Relaxed structures from a DFT study of gaseous VCl3(OtBu); name: (tert-butoxo)trichlorovanadium

They can include metastable forms and fragments. An ion may have rearranged or come apart. Learned potentials proposed many of the starting structures.

The neutral form of VCl3(OtBu) (4 C, 3 Cl, 9 H, 1 O and 1 V atoms, doublet), relaxed in ωB97X-D3(BJ):
18
pbc="F F F"
V -1.563 1.596 -1.044
Cl -0.143 2.961 -1.925
Cl -2.064 2.466 0.868
Cl -3.313 1.464 -2.269
C 0.861 -1.574 -0.723
C 0.261 -0.453 0.119
C -0.433 -0.98 1.371
C 1.29 0.623 0.447
O -0.79 0.135 -0.707
H 1.302 -1.169 -1.646
H 0.09 -2.311 -0.993
H 1.652 -2.085 -0.153
H -1.198 -1.725 1.103
H -0.916 -0.158 1.919
H 0.306 -1.458 2.032
H 1.734 1.032 -0.472
H 0.83 1.447 1.013
H 2.094 0.188 1.061

The cation of VCl3(OtBu) (4 C, 3 Cl, 9 H, 1 O and 1 V atoms, charge +1, singlet), relaxed in ωB97X-D3(BJ):
18
pbc="F F F"
V 1.352 1.315 -1.72
Cl 1.299 3.357 -1.358
Cl 0.473 0.88 -3.547
Cl 3.305 0.617 -1.681
C -1.37 -0.931 -0.456
C -0.309 -0.287 0.415
C 0.697 -1.26 0.997
C -0.848 0.723 1.409
O 0.519 0.562 -0.57
H -2.004 -1.558 0.19
H -2.01 -0.176 -0.934
H -0.921 -1.578 -1.224
H 0.169 -1.901 1.72
H 1.501 -0.734 1.531
H 1.128 -1.906 0.219
H -1.455 0.179 2.149
H -1.493 1.465 0.917
H -0.034 1.234 1.943

The anion of VCl3(OtBu) (4 C, 3 Cl, 9 H, 1 O and 1 V atoms, charge -1, triplet), relaxed in ωB97X-D3(BJ):
18
pbc="F F F"
V -2.11 -0.67 -1.049
Cl -3.699 -0.039 0.442
Cl -1.661 -2.879 -0.747
Cl -2.894 -0.386 -3.156
C 1.513 -0.724 -0.394
C 0.446 0.277 0.064
C -0.105 -0.123 1.439
C 1.026 1.696 0.119
O -0.593 0.292 -0.9
H 1.891 -0.439 -1.389
H 1.073 -1.73 -0.468
H 2.361 -0.755 0.312
H -0.522 -1.142 1.405
H -0.911 0.564 1.742
H 0.69 -0.101 2.203
H 1.386 1.991 -0.879
H 0.245 2.409 0.427
H 1.865 1.757 0.833

The neutral form of VCl2(OtBu) (4 C, 2 Cl, 9 H, 1 O and 1 V atoms, triplet), relaxed in ωB97X-D3(BJ):
17
pbc="F F F"
V -1.966 0.668 1.786
Cl -1.615 1.16 3.89
Cl -4.033 0.607 1.071
C -0.281 -1.26 -1.012
C 0.302 -0.077 -0.241
C 0.539 1.127 -1.149
C 1.564 -0.465 0.526
O -0.678 0.317 0.732
H 0.43 -1.601 -1.78
H -0.486 -2.1 -0.331
H -1.22 -0.97 -1.507
H -0.396 1.419 -1.652
H 1.287 0.882 -1.918
H 0.907 1.983 -0.564
H 2.355 -0.776 -0.175
H 1.934 0.388 1.115
H 1.357 -1.301 1.211

The cation of VCl2(OtBu) (4 C, 2 Cl, 9 H, 1 O and 1 V atoms, charge +1, doublet), relaxed in ωB97X-D3(BJ):
17
pbc="F F F"
V -1.449 0.905 2.116
Cl -0.277 1.123 3.829
Cl -3.351 0.059 2.269
C -0.591 -1.247 -0.819
C 0.201 -0.032 -0.37
C 0.297 1.06 -1.422
C 1.528 -0.368 0.286
O -0.638 0.589 0.744
H -0.039 -1.736 -1.636
H -0.705 -1.975 -0.002
H -1.582 -0.96 -1.199
H -0.696 1.333 -1.806
H 0.894 0.674 -2.262
H 0.8 1.954 -1.026
H 2.187 -0.814 -0.475
H 2.02 0.534 0.677
H 1.4 -1.101 1.096

The anion of VCl2(OtBu) (4 C, 2 Cl, 9 H, 1 O and 1 V atoms, charge -1, quartet), relaxed in ωB97X-D3(BJ):
17
pbc="F F F"
V -1.873 0.364 1.844
Cl -0.749 1.566 3.495
Cl -3.082 -1.533 2.453
C 0.612 -1.074 0.436
C 0.055 0.09 -0.401
C 1.039 1.27 -0.368
C -0.171 -0.371 -1.849
O -1.176 0.517 0.124
H 0.794 -0.742 1.472
H 1.562 -1.456 0.023
H -0.119 -1.898 0.467
H 0.637 2.106 -0.962
H 1.16 1.618 0.671
H 2.029 0.992 -0.771
H -0.886 -1.21 -1.865
H -0.601 0.455 -2.439
H 0.769 -0.696 -2.328
